First-principles data

Calculations on the reaction RuO4 → RuO3* + O* on model native oxide of Cu: Cu2O(100), bridging OH coverage 5.6 per nm² (at a gas pressure of 10 Pa, in a 1.43 nm² simulation cell) with transition-state theory on rev-vdW-DF2//r2SCAN+rVV10 (remark: this method missed its lab check on sticking probabilities; a lower path may exist; a spin crossing wasn't calculated; a structure isn't fully relaxed; an electron probably moves on adsorption; its electronic state is in doubt; with estimated vibrations) yield a log10(k/s⁻¹) from the adsorbed state at 250 °C of 2.1. With LAK on r2SCAN geometries, we obtain for an O atom (bonded to 2 In, 1 Ga and 1 Zn; 2.53 Å from the defect) at interstitial H (charge -1; as H on metal; nearest metals Zn at 1.7 Å, In at 2.0 Å, Ga at 2.5 Å, Zn at 3.0 Å and In at 3.1 Å) in amorphous multicomponent oxide with In, Ga and Zn cations in a mole ratio of 4:2:3 (remark: such values missed their lab check; a learned potential made the glass; usually not the lowest form at this charge; includes a lasting rearrangement of the glass) a ¹⁷O C_Q of 2.95 MHz. Calculations on Al replacing Hf in the Ti3AlC(001) / a-HfO2 / Ti3AlC(001) stack (7-fold O-coordinated site in a-HfO2, 9.1 Å from the electrode's outermost plane at interface 2, 7.2×10¹³ cm⁻²) with HSE06 (remark: one site in one model; run without spin) yield a defect charge state q at the Fermi level of the electrode of -1 e, a Bader electron transfer from the defect to the electrode of -0.14, a nearest-neighbor distance of the Al atom, to O of 1.82 Å and a QTAIM atomic charge of Al of 2.58 e. With scalar-relativistic CCSD(T), we obtain for the lithium–bismuth neutral-atom pair in isolation (lowest potential curve found, separated-atom asymptote set to zero) (remark: not checked against measurements; lacks spin-orbit coupling, which matters here) an E_int at R = 0.7 Å of 163.6 eV, an E_int at R = 0.8 Å of 103.2 eV, an E_int at R = 0.9 Å of 66.03 eV, an E_int at R = 1 Å of 43.11 eV, an E_int at R = 1.1 Å of 28.76 eV and an E_int at R = 1.2 Å of 19.57 eV. With B2GP-PLYP-D3(BJ)//ωB97X-D3(BJ), we obtain for the gas-phase dissociative electron attachment e⁻ + Hnacnac → nacnac + H⁻ (parent molecule: N,N'-dimethyl-2,4-pentanediimine (enamine), nacnac: the neutral radical of the N,N'-dimethyl-2,4-pentanediiminato ligand) (remark: not checked against measurements; spin-contaminated) a 0 K thermochemical threshold energy of 3.45 eV. Calculations on the gas-phase dissociation HfCp2H⁻ → HfCpH⁻ + Cp with ωB97M-V//ωB97X-D3(BJ) (remark: not checked against measurements; a ground state's spin is unsure; more diffuse functions might bind the anion more) yield a D(0 K) of 4.66 eV. With r2SCAN+rVV10, we obtain for the etch step *Ti + *OH + HCl(g) → *Ti-Cl + H2O(g) (HCl turning OH into H2O; once the site has reacted with 1 HCl) on clean (101) surface of anatase TiO2 (1.16 nm² surface cell) a r(Ti-Cl) at the TS, bond formed of 2.61 Å, a r(O-H) at the TS, bond formed of 1.40 Å, a r(Cl-H) at the TS, bond broken of 1.43 Å, an O–Ti distance at the saddle point, shorter of two bonds broken by the reaction of 2.09 Å, an O-Ti interatomic distance at the saddle point, longer of two bonds the reaction breaks of 2.18 Å and a lower limit of the imaginary vibrational frequency at the transition state of 444 cm⁻¹. Calculations on chain-C6 adsorbed on Ir(111) (chain-C6: a chain of bare carbon atoms) with r2SCAN+rVV10//rev-vdW-DF2 (remark: the same calculation in rev-vdW-DF2 missed its lab check) yield a reaction energy of formation from gaseous CH4 and gaseous H2 of 11.19 eV. Calculations on the gas-phase silylation Rh(acac)3 + SiH4 → Rh(SiH3)(acac)2 + Hacac (Hacac: acetylacetone (enol), acac: acetylacetonate) with PW6B95-D3(BJ)//ωB97X-D3(BJ) (remark: not checked against measurements) yield a ΔrH(298 K) of -10.0 kJ mol⁻¹. Calculations on CO2 adsorbate on the (0001) surface of α-quartz SiO2 with a geminal silanol coverage of 9.7 per nm² (molecularly adsorbed at 0.70 per nm²) with HSE06-D3//r2SCAN+rVV10 (remark: the same calculation in r2SCAN+rVV10 missed its lab check) yield an E_ads (negative for stable adsorption) of -0.20 eV. With LDA, we obtain for polar orthorhombic (Pca21) ZrO2 with Y on 12.5% of the cation sites and compensating vacancies on 3.12% of the O sites, with the dopants filling adjacent cation planes in turn, normal to the polar phase's b axis (stress-free Zr28Y4O62 supercell, uniform ferroelectric switching through the tetragonal phase) (remark: not checked against measurements; the polar phase is strongly distorted; includes an atom's hop to another site) a ferroelectric switching barrier of 3.6 meV per formula unit and an energy offset of the reversed-polarization state from the starting state, without dopant migration of 0.0 meV per formula unit. Calculations on rutile TiO2 ((101) film strained 50% of the way to the lattice of MoO2, space group P1, the ideal rutile cell's axes) with PBEsol (remark: not checked against measurements; undoped rutile TiO2 comes out much too soft) yield an average polar displacement of Ti along a of 0.001 Å, a polar displacement parallel to b averaged over titanium sites of 0.001 Å, a mean polar displacement Δ_Ti along c of 0.001 Å and a polarization P from ionic displacements and formal charges of 0.2 μC/cm². Calculations on a Si atom (bonded to 3 Cl and Si) of intact adsorbed Si2Cl6 on hydroxyl-terminated α-Al2O3(0001) at a bridging OH coverage of 15.3 nm⁻² (areal coverage of 0.73 per square nanometer) with r2SCAN ΔSCF on r2SCAN+rVV10 geometries (remark: its lab check passed, but had no case like this; partly dissociated, with a bond stretched by over 18%; a bond of the surface opens) yield a Si 2p3/2 core-electron binding energy (CEBE) from the adsorbate-free substrate's vacuum level on a scale anchored to one measured line of 106.44 eV. With LDA, we obtain for SrTiO3 crystallized in a perovskite lattice ((110) film clamped to the lattice of BaSnO3, space group Cc, pseudocubic axes a ≤ b) (remark: not checked against measurements) a lattice parameter a of 3.914 Å, a b-axis lattice constant of 3.914 Å, a cell parameter along the c axis of 4.085 Å, a volume per f.u. of 62.34 Å³, a mean interoctahedral B–X–B bond angle of 165.5 ° and a largest deviation of α, β or γ from 90° of 5.1 °. Calculations on dissociative ionization of gaseous Mn(OH)(CO)3 to Mn(CO)3⁺ + OH + 2e⁻ by electron impact with B2GP-PLYP-D3(BJ)//ωB97X-D3(BJ) (remark: not checked against measurements) yield a 0 K thermochemical threshold energy of 11.64 eV. Calculations on the reaction Mo((CH3)3CN)2* → Mo((CH3)3CN)* + (CH3)3CN* on Mo(110) with rev-vdW-DF2 (remark: this method missed its lab check; a ligand is bound by another atom than usual; the saddle is mainly another motion than the bond's breaking) yield an activation barrier relative to the adsorbed reactant of 0.50 eV. Calculations on hcp Pb (P6_3/mmc) with TASK (remark: not checked against measurements; the lattice has imaginary phonons at 295 K in one or more functionals) yield a SF, summed over both spins of 35.2 Å⁻², a mean Fermi velocity vF of 14.5 ×10⁵ m/s and an electronic density of states at the Fermi energy, N(EF) of 0.493 states/(eV atom). With ωB97M-V//ωB97X-D3(BJ), we obtain for the reaction of WO2Cl2 with HI to form WO2ClI and HCl in the gas phase (remark: this method missed its lab check on activation energies) a Δ‡H at 298 K (singlet PES, referenced to separated reactants) of 65.6 kJ mol⁻¹. With HSE06, we obtain for baddeleyite-type (P21/c) ZrO2 with Ge substituting 6.25% of the cations and uncompensated vacancies on 1.56% of the O sites (no applied stress, one SQS realization with cell contents Zr30Ge2O63) (remark: not checked against measurements) a theoretical bandgap energy (counting any defect levels) of 3.64 eV. Calculations on the reaction HfCp(NMe2)3 → Hf(C5H5)(NMe2)2* + NMe2* (HfCp(NMe2)3 = (cyclopentadienyl)tris(dimethylamido)hafnium) at a full inhibitor layer of acetylacetone (enol) (bound by Hacac → C5H7O2* + ½ H2; 2.5 per nm²), less one molecule per cell, on clean (0001) facet of Ru (1.57 nm² supercell) with rev-vdW-DF2//r2SCAN+rVV10 (remark: not checked against measurements) yield a reaction energy with the products still adsorbed, referenced to the separated reactants of 0.31 eV. With optB88-vdW//r2SCAN+rVV10, we obtain for the reaction [CH3S]* + Hf(NMe2)4 → NMe2* + [CH3S]Hf(NMe2)3 (Hf(NMe2)4 = tetrakis(dimethylamido)hafnium) at a full inhibitor layer of methanethiol (bound by MeSH → CH3S* + ½ H2; 8.1 per nm²) on clean (110) facet of W (1.48 nm² supercell) (remark: not checked against measurements; from a constrained structure, not a true saddle) a transition-state energy relative to the separated reactants of 4.29 eV and an Ea from the adsorbed state of 5.23 eV. With r2SCAN, we obtain for H_i in amorphous InGaZnO4 generated with a cooling rate of 3 K/ps (168-atom model no. 8, EF = E_CBM, chemical potential from ½H2) (remark: a learned potential made the glass; the activation energy is too high, to judge by measurements) an E_f + Em (lowest formation energy, long-range migration barrier), q = +1 of 0.09 eV. With transition-state theory on PBE0-D3(BJ), we obtain for the gas-phase reaction B(vinyl)Cl2 → BHCl2 + C2H2 (remark: not checked against measurements) a log10 k∞ (s⁻¹) at 200 °C of -14.6, a log10 k∞ (s⁻¹) at 300 °C of -9.7 and a log10 k∞ (s⁻¹) at 400 °C of -6.2. Calculations on the aqueous reaction H2O + Si(OH)3(OSiF2(OSi(OH)3)) → Si(OH)4 + Si(OH)3(OSiF2(OH)) (1 M undissociated species in pure water, implicit solvent only) with PBE0-D3(BJ)/SMD//B3LYP-D4 (remark: checked against only a few measurements) yield a Gibbs free energy change for the reaction at 25 °C of 7.0 kJ mol⁻¹.